Computed values

With r²SCAN, we obtain for an O atom (bonded to 2 Ga and 1 Zn; 3.63 Å from the defect) at an O vacancy holding two H (charge +2; as one H on metal and a hydroxyl; the missing O was bonded to 2 In and 2 Zn; nearest metals Zn at 1.7 Å, Zn at 1.9 Å, In at 2.9 Å, In at 3.4 Å and Ga at 3.5 Å) in a-InGaZnO4 model prepared by cooling at 270 K/ps (remark: such values missed their lab check; a learned potential made the glass; includes a lasting rearrangement of the glass) a ¹⁷O C_Q of 5.72 MHz and an asymmetry ηQ of the quadrupole coupling tensor of 0.65.